Calculated properties

CH5N3 (space group #19) / r²SCAN with spin–orbit coupling / spin-splitting energy ΔE (VB): 0.00 meV / conduction-band spin splitting: 0.00 meV
K2HgPo (space group #225) / r²SCAN with spin–orbit coupling / spin-splitting energy ΔE (VB): 0.00 meV / coefficient α of the SOC-induced valence-band spin splitting: 0.00 eV Å / conduction-band spin splitting: 0.00 meV / spin-splitting parameter α of the conduction band: 0.00 eV Å
CsK2ReO4 (space group I-4) / r²SCAN with spin–orbit coupling / spin-splitting energy ΔE (VB): 22 meV / conduction-band spin splitting: 50 meV
YIn2GaS6 (space group #15) / r²SCAN with spin–orbit coupling / spin-splitting energy ΔE (VB): 0.00 meV / coefficient α of the SOC-induced valence-band spin splitting: 0.00 eV Å / conduction-band spin splitting: 0.00 meV / spin-splitting parameter α of the conduction band: 0.00 eV Å
KNa4F5 (space group #12) / r²SCAN with spin–orbit coupling / spin-splitting energy ΔE (VB): 0.00 meV / coefficient α of the SOC-induced valence-band spin splitting: 0.00 eV Å / conduction-band spin splitting: 0.00 meV / spin-splitting parameter α of the conduction band: 0.00 eV Å
Sr2CeN2Cl2 (space group #139) / r²SCAN with spin–orbit coupling / spin-splitting energy ΔE (VB): 0.00 meV / coefficient α of the SOC-induced valence-band spin splitting: 0.00 eV Å / conduction-band spin splitting: 0.00 meV / spin-splitting parameter α of the conduction band: 0.00 eV Å
Sr5In2As6 (space group #55) / r²SCAN with spin–orbit coupling / spin-splitting energy ΔE (VB): 0.00 meV / coefficient α of the SOC-induced valence-band spin splitting: 0.00 eV Å / conduction-band spin splitting: 0.00 meV / spin-splitting parameter α of the conduction band: 0.00 eV Å
Ba3Te4O11 (space group #2) / r²SCAN with spin–orbit coupling / spin-splitting energy ΔE (VB): 0.00 meV / coefficient α of the SOC-induced valence-band spin splitting: 0.00 eV Å / conduction-band spin splitting: 0.00 meV / spin-splitting parameter α of the conduction band: 0.00 eV Å
NbS2I2 (space group #12) / r²SCAN with spin–orbit coupling / spin-splitting energy ΔE (VB): 0.00 meV / coefficient α of the SOC-induced valence-band spin splitting: 0.00 eV Å / conduction-band spin splitting: 0.00 meV / spin-splitting parameter α of the conduction band: 0.00 eV Å
Cs2Rb2V2O7 (space group C2/m) / r²SCAN with spin–orbit coupling / spin-splitting energy ΔE (VB): 0.00 meV / coefficient α of the SOC-induced valence-band spin splitting: 0.00 eV Å / conduction-band spin splitting: 0.00 meV / spin-splitting parameter α of the conduction band: 0.00 eV Å
CsKPdF6 (space group #156) / r²SCAN with spin–orbit coupling / spin-splitting energy ΔE (VB): 6 meV / conduction-band spin splitting: 3 meV
BaSbO2Cl (space group #63) / r²SCAN with spin–orbit coupling / spin-splitting energy ΔE (VB): 0.00 meV / coefficient α of the SOC-induced valence-band spin splitting: 0.00 eV Å / conduction-band spin splitting: 0.00 meV / spin-splitting parameter α of the conduction band: 0.00 eV Å
C2H3CuN4 (space group #14) / r²SCAN with spin–orbit coupling / spin-splitting energy ΔE (VB): 0.00 meV / coefficient α of the SOC-induced valence-band spin splitting: 0.00 eV Å / conduction-band spin splitting: 0.00 meV / spin-splitting parameter α of the conduction band: 0.00 eV Å
dicalcium silicate (space group #11) / r²SCAN with spin–orbit coupling / spin-splitting energy ΔE (VB): 0.00 meV / coefficient α of the SOC-induced valence-band spin splitting: 0.00 eV Å / conduction-band spin splitting: 0.00 meV / spin-splitting parameter α of the conduction band: 0.00 eV Å
bismuth oxyfluoride (space group #14) / r²SCAN with spin–orbit coupling / spin-splitting energy ΔE (VB): 0.00 meV / coefficient α of the SOC-induced valence-band spin splitting: 0.00 eV Å / conduction-band spin splitting: 0.00 meV / spin-splitting parameter α of the conduction band: 0.00 eV Å
Hf2ON2 (space group #1) / r²SCAN with spin–orbit coupling / spin-splitting energy ΔE (VB): 32 meV / conduction-band spin splitting: 0.00 meV / spin-splitting parameter α of the conduction band: 0.07 eV Å
Rb2H(BH4) (space group #44) / r²SCAN with spin–orbit coupling / spin-splitting energy ΔE (VB): 3 meV / conduction-band spin splitting: 0.00 meV
LiTl2AgS4 (space group #82) / r²SCAN with spin–orbit coupling / spin-splitting energy ΔE (VB): 0.00 meV / coefficient α of the SOC-induced valence-band spin splitting: 0.14 eV Å / conduction-band spin splitting: 0.00 meV
BaCaZnS3 (space group #63) / r²SCAN with spin–orbit coupling / spin-splitting energy ΔE (VB): 0.00 meV / coefficient α of the SOC-induced valence-band spin splitting: 0.00 eV Å / conduction-band spin splitting: 0.00 meV / spin-splitting parameter α of the conduction band: 0.00 eV Å
KAl2(PO4)2F·4H2O (space group #32) / r²SCAN with spin–orbit coupling / spin-splitting energy ΔE (VB): 0.00 meV / conduction-band spin splitting: 0.00 meV
C8H8OS (space group #14) / r²SCAN with spin–orbit coupling / spin-splitting energy ΔE (VB): 0.00 meV / coefficient α of the SOC-induced valence-band spin splitting: 0.00 eV Å / conduction-band spin splitting: 0.00 meV / spin-splitting parameter α of the conduction band: 0.00 eV Å
trirubidium hydrogen diselenate (space group #15) / r²SCAN with spin–orbit coupling / spin-splitting energy ΔE (VB): 0.00 meV / coefficient α of the SOC-induced valence-band spin splitting: 0.00 eV Å / conduction-band spin splitting: 0.00 meV / spin-splitting parameter α of the conduction band: 0.00 eV Å
CaSn4Se5 (space group #71) / r²SCAN with spin–orbit coupling / spin-splitting energy ΔE (VB): 0.00 meV / coefficient α of the SOC-induced valence-band spin splitting: 0.00 eV Å / conduction-band spin splitting: 0.00 meV / spin-splitting parameter α of the conduction band: 0.00 eV Å
Tl2Zr(BO3)2 (space group #166) / r²SCAN with spin–orbit coupling / spin-splitting energy ΔE (VB): 0.00 meV / coefficient α of the SOC-induced valence-band spin splitting: 0.00 eV Å / conduction-band spin splitting: 0.00 meV / spin-splitting parameter α of the conduction band: 0.00 eV Å
SrLaAgSe3 (space group Pnma) / r²SCAN with spin–orbit coupling / spin-splitting energy ΔE (VB): 0.00 meV / coefficient α of the SOC-induced valence-band spin splitting: 0.00 eV Å / conduction-band spin splitting: 0.00 meV / spin-splitting parameter α of the conduction band: 0.00 eV Å
MgCl2·6H2O (space group #12) / r²SCAN with spin–orbit coupling / spin-splitting energy ΔE (VB): 0.00 meV / coefficient α of the SOC-induced valence-band spin splitting: 0.00 eV Å / conduction-band spin splitting: 0.00 meV / spin-splitting parameter α of the conduction band: 0.00 eV Å
CuN3 (space group I41/amd) / r²SCAN with spin–orbit coupling / spin-splitting energy ΔE (VB): 0.00 meV / coefficient α of the SOC-induced valence-band spin splitting: 0.00 eV Å / conduction-band spin splitting: 0.00 meV / spin-splitting parameter α of the conduction band: 0.00 eV Å
La4N2Se3 (space group C2/m) / r²SCAN with spin–orbit coupling / spin-splitting energy ΔE (VB): 0.00 meV / coefficient α of the SOC-induced valence-band spin splitting: 0.00 eV Å / conduction-band spin splitting: 0.00 meV / spin-splitting parameter α of the conduction band: 0.00 eV Å
FrAgThS3 (space group #63) / r²SCAN with spin–orbit coupling / spin-splitting energy ΔE (VB): 0.00 meV / coefficient α of the SOC-induced valence-band spin splitting: 0.00 eV Å / conduction-band spin splitting: 0.00 meV / spin-splitting parameter α of the conduction band: 0.00 eV Å
RbNaBeBr4 (space group #11) / r²SCAN with spin–orbit coupling / spin-splitting energy ΔE (VB): 0.00 meV / coefficient α of the SOC-induced valence-band spin splitting: 0.00 eV Å / conduction-band spin splitting: 0.00 meV / spin-splitting parameter α of the conduction band: 0.00 eV Å
Na2SrMg(PO4)2 (space group #14) / r²SCAN with spin–orbit coupling / spin-splitting energy ΔE (VB): 0.00 meV / coefficient α of the SOC-induced valence-band spin splitting: 0.00 eV Å / conduction-band spin splitting: 0.00 meV / spin-splitting parameter α of the conduction band: 0.00 eV Å
KAuSe (space group #63) / r²SCAN with spin–orbit coupling / spin-splitting energy ΔE (VB): 0.00 meV / coefficient α of the SOC-induced valence-band spin splitting: 0.00 eV Å / conduction-band spin splitting: 0.00 meV / spin-splitting parameter α of the conduction band: 0.00 eV Å